The (10-11) surface plane of Rh3W (P63/mmc) (thickness t = 15.9 Å) was studied in r2SCAN, where its N(E) within ~0.2 eV of EF equals 0.876 states/eV per atom.
The (100) surface plane of Ag8Au (I4/mmm) (thickness t = 12.9 Å) was studied in r2SCAN (remark: doubtful), where its N(E) within ~0.2 eV of EF equals 0.258 states/eV per atom.
Within MS-B86bl, Heusler InCu2Nd is found to have a N(E) within ~0.2 eV of EF of 2.075 states/eV per atom, a Fermi velocity averaged over the Fermi surface of 1.355 10⁵ m/s, an electron spin polarization in an energy window around EF of 70.96 % and a maximum local spin moment of 2.933 μB.
Within r2SCAN, the (001) surface plane of ZnCu4Ni4 (I4/mmm) (thickness t = 7.1 Å) is found to have a N(E) within ~0.2 eV of EF of 0.992 states/eV per atom.
SnCuBaSb (Cmcm) was studied in r2SCAN+rVV10, where its N(E) within ~0.2 eV of EF equals 0.357 states/eV per atom.
The (101) surface of CoPt (P4/nmm) (10.0 Å film) was studied in HSE06 (remark: doubtful: the cells may be in different spin or electronic states, so their differences needn't come from the stated change), where its N(E) within ~0.2 eV of EF equals 0.402 states/eV per atom, its electron spin polarization in an energy window around EF equals -18.63 % and its maximum local spin moment equals 2.364 μB.
Within r2SCAN+SOC, the (001) surface plane of PtSbTe (P213) (thickness t = 13.1 Å) is found to have a N(E) within ~0.2 eV of EF of 0.310 states/eV per atom.
Within PBEsol, the (11-20) surface of Co3Ag (P-6m2) (7.7 Å film) is found to have a N(E) within ~0.2 eV of EF of 0.958 states/eV per atom, an electron spin polarization in an energy window around EF of -68.81 % and a maximum local spin moment of 1.888 μB.
The (10-10) surface plane of RuTi5 (P63/mmc) (thickness t = 14.1 Å) was studied in r2SCAN+SOC, where its N(E) within ~0.2 eV of EF equals 1.356 states/eV per atom.
Within LDA, L12 Pt3Ag (Pm-3m) is found to have a N(E) within ~0.2 eV of EF of 0.909 states/eV per atom.
The (100) surface of SrCuPtGe2 (I-4m2) (10.7 Å film) was studied in r2SCAN (remark: doubtful), where its N(E) within ~0.2 eV of EF equals 0.452 states/eV per atom.
The (11-20) surface of NiSiP2 (P3m1) (3.4 Å film) was studied in r2SCAN+rVV10, where its N(E) within ~0.2 eV of EF equals 0.605 states/eV per atom.
SnZn2AuSr (I4mm) was studied in mBEEF, where its N(E) within ~0.2 eV of EF equals 0.356 states/eV per atom.
Within r2SCAN+rVV10, the (101) surface plane of CoCr2B2 (P4/mbm) (thickness t = 6.5 Å) is found to have a N(E) within ~0.2 eV of EF of 0.573 states/eV per atom, an electron spin polarization in an energy window around EF of 39.68 % and a maximum local spin moment of 3.109 μB.
A (001)-cut slab of MnZrGe (around 14 Å in thickness, indices relative to the ordered structure's axes) was studied in SOGGA, where its N(E) within ~0.2 eV of EF equals 0.808 states/eV per atom, its electron spin polarization in an energy window around EF equals -1.44 % and its maximum local spin moment equals 1.487 μB.
A (0001) film of Co3Pd (about 8 Å thick, with W for the outermost Pd) was studied in HSE06, where its N(E) within ~0.2 eV of EF equals 0.297 states/eV per atom, its electron spin polarization in an energy window around EF equals -10.10 % and its maximum local spin moment equals 2.083 μB.
Within PBEsol, a (101) film of HfTiSi (about 10 Å thick (on the ordered crystal's own axes), with Zr for the outermost Ti) is found to have a N(E) within ~0.2 eV of EF of 1.079 states/eV per atom.
AlNiGe (F-43m) was studied in SG4, where its N(E) within ~0.2 eV of EF equals 0.340 states/eV per atom and its Fermi velocity averaged over the Fermi surface equals 9.004 10⁵ m/s.
Within PBEsol, the (0001) surface plane of ZnPt6La2 (P-3m1) (thickness t = 18.2 Å) is found to have a N(E) within ~0.2 eV of EF of 0.312 states/eV per atom.
Within AM05, the (11-20) surface plane of perovskite NiLaO3 (R-3c) (thickness t = 8.1 Å) is found to have a N(E) within ~0.2 eV of EF of 0.615 states/eV per atom, an electron spin polarization in an energy window around EF of -28.91 % and a maximum local spin moment of 0.548 μB.
The (10-10) surface plane of Al2NbHf3 (P-3m1) (thickness t = 8.3 Å) was studied in r2SCAN+D3(BJ), where its N(E) within ~0.2 eV of EF equals 0.849 states/eV per atom.
Within r2SCAN, the (001) surface of V3Mo (Cmcm) (4.3 Å film) is found to have a N(E) within ~0.2 eV of EF of 1.382 states/eV per atom.
Within r2SCAN, the (110) surface plane of Zr6C3O2 (C2/m) (thickness t = 9.4 Å) is found to have a N(E) within ~0.2 eV of EF of 0.484 states/eV per atom.
Within HSE06, the (100) surface of LaPtAlSi2 (I4mm) (8.7 Å film) is found to have a N(E) within ~0.2 eV of EF of 0.322 states/eV per atom.
A (100)-cut slab of Sc3SiSe (~15 Å thick, indexed on the ordered crystal's axes, outermost Sc replaced by Y) was studied in MS0, where its N(E) within ~0.2 eV of EF equals 0.932 states/eV per atom.
Within PBEsol, NbZrSb (I4/mmm) is found to have a N(E) within ~0.2 eV of EF of 0.573 states/eV per atom.
The (11-20) surface of ZrPtGe (P63mc) (4.3 Å film) was studied in r2SCAN+SOC, where its N(E) within ~0.2 eV of EF equals 0.467 states/eV per atom.
The (010) surface plane of CoTa (Cmcm) (thickness t = 8.3 Å) was studied in HISS, where its N(E) within ~0.2 eV of EF equals 0.396 states/eV per atom.
The (10-10) surface plane of Cu2V (P6/mmm) (thickness t = 14.3 Å) was studied in optB86b-vdW, where its N(E) within ~0.2 eV of EF equals 0.840 states/eV per atom.
The (100) surface plane of YMg5Ca2 (I4/mmm) (thickness t = 10.7 Å) was studied in LDA, where its N(E) within ~0.2 eV of EF equals 0.768 states/eV per atom.
InAg2Mg2 (P4/mbm) was studied in mBEEF (remark: doubtful), where its N(E) within ~0.2 eV of EF equals 0.222 states/eV per atom.
The (100) surface of HfTi3P2 (I4mm) (7.2 Å film) was studied in r2SCAN, where its N(E) within ~0.2 eV of EF equals 0.986 states/eV per atom.